Calculated properties

r2SCAN gives tetragonal ScNiPt₂ in P4/mmm a mean atomic volume of 14.8 Å^3/atom.

PBEsol predicts that tetragonal Sr₃MgOs₂Si₃ in P4/nmm has a mean atomic volume of 23.1 Å^3/atom.